DFT results

## Ta7Mo [C2/m, #12], (112)-oriented surface, terminated by Ta7Mo over Ta7Mo
r²SCAN results
E_vac − EF: 4.80 eV